DFT results

formula  system  method  remark  ⁷¹Ga QCC (C_Q) [MHz]  quadrupolar asymmetry parameter ηQ
amorphous-phase InGaZnO₄  Ga atom (bonded to 4 O; 2.88 Å from the defect) at interstitial H (charge -1; as a hydroxyl; nearest metals Ga at 2.4 Å, Ga at 2.5 Å, Ga at 2.7 Å, In at 2.8 Å and Ga at 2.9 Å)  DFT (r2SCAN)  such values missed their lab check; a learned potential made the glass; it may ionize in a larger cell; metals trap two of the electrons, and in HSE06 such forms are almost never as stable as charge +1; the sign means little, as η is near 1  18.5  0.90